Simulation summary

rev-vdW-DF2 gives the reaction Hf(N(CH3)2)2(NH3)(Cp)* → Hf(N(CH3)2)2(NH2)(Cp)* + H* on Hf/N-terminated HfN(100) (remark: this method puts whole depositions too far uphill) a reaction energy with each species adsorbed separately of -1.52 eV. ωB97M-V/C-PCM//B3LYP-D4 gives the reaction of Hf(OH)3(OHfF2(OH)) with HF in water to yield HfF3(OH) and Hf(OH)4 (undissociated molecules at 1 mol/L in pure water, no explicit solvent) (remark: checked against only a few measurements) a ΔG of reaction (25 °C) of -39.4 kJ/mol. DFT-HSE06 gives the Sc_Hf defect in hafnon (HfSiO4) (charge 0, spin 1/2, about C1 symmetry, nucleus: O with 1 Si at 1.67 Å, 1 Hf at 2.16 Å and 1 Sc at 2.71 Å, with the most spin) (remark: a lower, rearranged state exists) a smallest-magnitude principal value of the ¹⁷O hyperfine tensor of 55.2 MHz, a ¹⁷O A-tensor eigenvalue of intermediate magnitude of 56.1 MHz, a ¹⁷O principal hyperfine coupling constant (largest in magnitude) of -260 MHz and a core correction A_1c to the ¹⁷O Fermi-contact hyperfine coupling of 88.5 MHz. HSE06 ΔSCF on r2SCAN+rVV10 geometries gives a C atom (bonded to H, 2 C and Ru; one of 4 alike) of intact adsorbed tricarbonyl(1,3-cyclohexadiene)ruthenium on hydroxylated monoclinic ZrO2(-111), with 4.5 bridging OH per nm² (coverage 0.75 per nm²) (remark: not checked against measurements) a core-level C 1s binding-energy shift (relative to C bonded to H, 2 C and Ru in gaseous Ru(chd)(CO)3, a mean over 4 such atoms) of -0.84 eV. RPBE ΔSCF on r2SCAN+rVV10 geometries predicts that a surface Ti atom (bonded to 8 Si, and to S of the adsorbate; level with the adsorbate-free surface's top heavy atom) beside reacted SO2 (split into 2 × O (on Si and Ti) and S (on Si and Ti)) on clean C54-TiSi2(001) slab (coverage 0.64 per nm²) (remark: its lab check passed, but had no case like this; the thin slab distorts; the surface is metastable, as it has a lower form; its calibration, in a metal, may not carry over; other products may be lower) has an E_B(Ti 2p3/2) (E_F = 0, calibrated to one experimental line) of 453.96 eV. r2SCAN on HSE06 geometries gives the Ag_Ga defect in beta-Ga2O3 (charge +1, spin 1/2, on the Ga site with 6 O at a mean 2.00 Å, about C1 symmetry, nucleus: O with 3 Ga at 1.87 to 2.04 Å and 1 Ag at 2.22 Å, 4.36 Å from the atom with the most spin) (remark: in a test radical the isotropic part was over 25% off the all-electron value) a ¹⁷O Fermi contact term of -56.8 MHz and a ¹⁷O dipolar hyperfine coupling T (A∥ = a_iso + 2T) of -30.1 MHz. r2SCAN+rVV10 predicts that an O atom (in C6O6W; bonded to C; 3.3 Å above the adsorbate-free surface's top heavy atom; one of 3 alike) of reacted W(CO)6 (turned into C6H2NO6W (with NH2 from the slab, on Hf)) on aminated monoclinic HfO2(001) (bridging NH2: 3.8 nm⁻², bridging OH: 3.8 nm⁻²) (coverage 0.95 per nm²) (remark: the surface is metastable, as it has a lower form; other products may be lower) has an O–C bond length of 1.15 Å. HSE06 ΔSCF on r2SCAN+rVV10 geometries gives an N atom (in C6H16NSi; bonded to 2 C and Si, and to Al of the surface) of reacted SiH3(NiPr2) (split into C6H16NSi (on Al and N) and H (on Al)) on bare AlN(10-10) (coverage 1.08 per nm²) (remark: its lab check passed, but had no case like this; other products may be lower) a N 1s binding energy (referenced to the vacuum level of the adsorbate-free surface, calibrated to one measured line) of 404.66 eV and a N 1s binding energy shift relative to the substrate peak of 3.54 eV. r2SCAN+rVV10 gives the reaction O-H* + GaCl3 → O-GaCl2* + HCl (first ligand exchange) on (101) face of α-cristobalite (SiO2) bearing 4.9 single silanols (≡Si–OH) per square nanometre (1.63 nm² cell) (remark: this method missed its lab check on barriers) a ΔE‡ relative to the adsorbed reactants of 0.77 eV, an E(TS) − E(separated reactants) of -0.54 eV and a reverse activation energy relative to the adsorbed products of 0.39 eV. r2SCAN+rVV10 gives GaMe3 adsorbed on bare β-Si3N4(10-10) (coverage 0.76 per nm², reacted: split into GaCH3 (on N) and 2 × CH3 (on Si), 2 Ga-C bonds opened) (remark: not checked against measurements; other products may be lower) an E_ads for reactive adsorption from the gas phase (negative if exothermic) of -7.35 eV. LAK on r2SCAN geometries predicts that an O atom (bonded to 1 Ga and 2 Zn at 1.86 to 2.04 Å) in Ga-Zn-O in the amorphous phase (Ga:Zn at. ratio 1:1) (defect-free, quenched sample 4) (remark: such values missed their lab check; a learned potential made the glass) has a C_Q(¹⁷O) of 4.17 MHz. DFT-r2SCAN gives a hydroxyl's H at interstitial H (charge -1; with two electrons trapped on metals) in low-density non-crystalline InGaZnO4 (mass density 4.75 g/cm³) (remark: such values missed their lab check, which had only other elements; a learned potential made the glass; some sites may ionize in a larger cell; some sites aren't minima in HSE06; some sites include a lasting rearrangement of the glass; most sites are probably less stable than at charge +1) a ²H C_Q magnitude (mean of 34 sites) of 0.257 MHz, a min. absolute ²H QCC (C_Q, 34 sites) of 0.161 MHz, a max. absolute ²H QCC (C_Q, 34 sites) of 0.319 MHz and a 1σ spread in the magnitude of C_Q(²H) across 34 sites of 0.047 MHz. HSEsol predicts that the Mg_Al–Mg_Al center in α-Al2O3 (in its lowest form at each charge) (remark: the supercell may bias an open shell's anisotropy; not checked against measurements) has a slope of the defect formation energy versus biaxial strain in the (001) plane (tensile positive) for charge state 0 of -256 meV/%, a dE_f/dε for uniaxial stress ∥ [100] (ε > 0 in tension, q = 0, min. over orientations) of -113 meV/% and a rate of change of the formation energy with uniaxial-stress tensile strain along [100], q = 0, highest value over orientations of -61 meV/%. HISS predicts that P on Si's site next to a vacancy of Si in zinc-blende SiGe (space group F-43m) (an ordered alloy, net spin 1 μB at charge -2 and 0 μB at charge -3) (remark: the same atoms are lower as another defect; such barriers missed their lab check, and real ones can be far lower) has a classical electron capture barrier at charge -2 from the configuration coordinate diagram of 0.02 eV, a Marcus barrier for electron capture in charge state -2 of 0.02 eV and a Marcus activation energy for hole capture by the defect in charge state -3 of 2.24 eV. LAK on r2SCAN geometries predicts that an In atom (bonded to 5 O; 3.90 Å from the defect) at an O vacancy holding two H (charge +2; as one H on metal and a hydroxyl; the missing O was bonded to 2 In and 1 Zn; nearest metals Zn at 1.9 Å, In at 2.0 Å, In at 2.0 Å, In at 3.2 Å and Zn at 3.9 Å) in In-Zn-O in the amorphous phase (In:Zn at. ratio 1:2) (remark: such values missed their lab check, which had only other elements; a learned potential made the glass) has a ¹¹⁵In quadrupolar coupling constant C_Q of 142 MHz. r2SCAN-D4/SMD//B3LYP-D4 with no outer waters predicts that the aqueous conversion of [CrO3(C2H4O2)] (tetrahedral, singlet, ligand bound by 1 carboxyl O, protonated at carboxyl O) to [CrO2(C2H3O2)(OH)] (trigonal bipyramidal, singlet, ligand bound by 2 carboxyl O) (balanced by liquid water; ligand, in any protonation state: acetate) (remark: not checked against measurements) has a standard Gibbs energy change (ΔG°, 25 °C) of 1.0 kJ/mol. HSE06-D3(BJ) on r2SCAN+rVV10 geometries gives an antiparallel bilayer of CdI2-type CaBr2 in AbC CbA stacking (sites lettered from the bottom, anions in capitals) (remark: not checked against measurements; sensitive to the layer spacing, which this method didn't relax) a stacking energy ΔE_stack relative to the AbC AcB registry of 92.87 meV per unit cell. harmonic transition-state theory on RPBE//rev-vdW-DF2 predicts that the reaction Nb(CH3)3Cl2* → Nb(CH3)3Cl* + Cl* on Si-terminated NbSi2(10-12) precovered with 6.5 CH3 per nm² (1.53 nm² cell) (remark: the barrier may be far too high, as the path may not begin at the reactant's lowest pose; the surface itself rearranges; the layer rearranges into a higher form than its reference, and a lower one may exist; may include a further rebuilding of the surface; no saddle was found on the path; may be too fast, as any rise to the separated fragments isn't counted) has a log10(s_r) at 300 °C, with s_r the reactive sticking coefficient without blocking by the layer of -45.6. a mean-field microkinetic model on optB88-vdW//rev-vdW-DF2 (worse than guessing on published processes) gives the Ru(hfac)2(CO)2 plus SiH(CH3)3 thermal ALD route to Ru on Ru(0001), precursor dosed first (doses: 10 Pa for 2 s then 100 Pa for 10 s, with 5 s purges, hfac: hexafluoroacetylacetonate) (remark: this model missed its lab check; the model has no sink for the precursor's carbon, so any that stays limits growth; no growth of Ru, with solid C favoured; that may be false, as this functional puts deposition too far uphill) a net Ru loading per cycle at T = 100 °C of 0.00 atoms/nm², a net Ru loading per cycle at T = 200 °C of 0.00 atoms/nm², a net Ru loading per cycle at T = 300 °C of 0.00 atoms/nm² and a net Ru loading per cycle at T = 400 °C of 0.00 atoms/nm². harmonic transition-state theory on r2SCAN+rVV10//rev-vdW-DF2 predicts that Al(CH3CH(CH2)CH3)Cl* → Al(CH3CH(CH2)CH3)* + Cl* on the Al/Ru-terminated RuAl(110) surface (remark: the same calculation in rev-vdW-DF2 missed its lab check on barriers; the slab's lower magnetic state isn't used) has a log10(k_1/s⁻¹), forward step, T = 200 °C of 9.7, a log10(k_1/s⁻¹), forward step, T = 300 °C of 10.3, a log10(k_1/s⁻¹), forward step, T = 400 °C of 10.7 and a log10 of the backward rate constant in site⁻¹ s⁻¹ at 300 °C and unit coverages of 11.0. DFT-r2SCAN gives a Zn atom (bonded to 4 O; 2.98 Å from the defect) at an O vacancy with one H 2.2 Å away (charge -1; as H on metal; the missing O was bonded to 1 Ga and 2 Zn; the metals nearest to the vacant site are In at 1.6 Å, In at 1.8 Å, Ga at 2.5 Å, Zn at 2.6 Å and Zn at 3.2 Å) in amorphous In-Ga-Zn-O (In:Ga:Zn = 2:1:3) (remark: not checked against measurements; a learned potential made the glass; the structure isn't a minimum in HSE06; metals trap two of the electrons, and in HSE06 such forms are almost never as stable as charge +1; includes a lasting rearrangement of the glass; without the cell's charged background, about 0.2 eV higher per unit of positive charge; with the core hole its sign may differ) a ΔE_B(Zn 1s, initial state) with respect to the pristine-film Zn average of -0.05 eV and an initial-state chemical shift of the Zn 1s XPS binding energy from the same atom's defect-free value of 0.33 eV. r2SCAN+rVV10 gives antipolar orthorhombic (Pbca) Hf0.5Zr0.5O2 with La on 6.25% of the cation sites and Ta on 6.25% of the cation sites (clamped to the polar phase's (001) plane at 0% biaxial strain, in its own lowest orientation, one quasi-random Hf14Zr14La2Ta2O64 cell) a volume per cation of 33.81 Å3 and an average in-plane normal stress, (σ_1 + σ_2)/2, tension positive of -0.2 GPa. optB88-vdW on rev-vdW-DF2 geometries predicts that an ordered monolayer of the sulfonic acid C10H5F17O3S (R-SO3H → RSO3* + ½ H2, R = 1H,1H,2H,2H-perfluorodecyl) on clean molybdenum (110) surface (2.38 molecules per nm², 1 per cell) (remark: not checked against measurements; noisy by about 0.05 eV) has a WF of the uncoated surface of 4.85 eV. LAK on r2SCAN geometries predicts that heavily selenium-doped germanium (Fd-3m, 3.12% of sites substituted, 1.4×10²¹ cm⁻³) (periodic array of neutral dopants, at the undoped r2SCAN lattice, no spin-orbit coupling, conduction band edge taken at L) (remark: not checked against measurements; its carriers are neither clearly free nor bound) has a computed VBM-referenced mean energy of the in-gap impurity band (IB) of 0.85 eV, a computed bottom of the impurity band in the band gap, measured from the valence band maximum of 0.14 eV, a computed in-gap impurity band top (VBM = 0) of 1.09 eV, a fractional occupancy f of the in-gap impurity band of 95 %, a fraction of the in-gap impurity band localized on Se of 12 % and a total projected weight of the in-gap impurity states on Se's neighbors of 42 %.